crystal & symmetry & case & functional & remark & result \\
\hline
VIn$_2$AlO$_6$ & R3, no. 146 & - & AM05 & - & net magnetic moment 0.20 μB per atom \\
W5Ag3 & Cmm2 & - & r2SCAN & - & formation energy 0.38 eV per atom \\
BaSeP$_2$O$_8$ & C2/m, no. 12 & - & PBEsol & doubtful & mean electron effective mass 0.99 electron masses \\
Ca$_3$IrO$_6$ & Fm-3m, no. 225 & - & HSE06 & - & net magnetic moment 0.30 μB per atom \\
Mn$_5$Cu & Cmmm, no. 65 & - & PBEsol & - & volume 10.8 Å³ per atom \\
LaZnIn & P6$_3$mc, no. 186 & - & r2SCAN & - & volume 25.8 Å³ per atom \\
LuCo$_5$ & P6/mmm, no. 191 & - & r2SCAN & - & density of states within about 0.2 eV of the Fermi level 1.195 states/eV per atom; spin polarisation near the Fermi level -75.21 %; largest spin moment on one atom 1.789 μB \\
SrCaIrRh3 & R3m & +3% biaxial strain in the (11-20) plane & optB88-vdW & - & calculated band gap 0.00 eV \\
CaAu$_4$P$_2$ & R-3m, no. 166 & - & vdW-DF3-opt2 & - & volume 18.7 Å³ per atom \\
TiCuGa$_2$ & Cmcm, no. 63 & on the lattice of ScCuGa2 & r2SCAN & - & calculated band gap 0.00 eV \\
C$_2$H$_6$Br$_2$SSe & P2$_1$/c, no. 14 & at 1 GPa & rVV10 & - & lowest optical phonon at the zone centre (negative if imaginary) 18.47 cm⁻¹ \\
LaAgIn5 & P4/mmm & -1.5% biaxial strain in the (001) plane & HSE06 & doubtful & density of states within about 0.2 eV of the Fermi level 0.335 states/eV per atom \\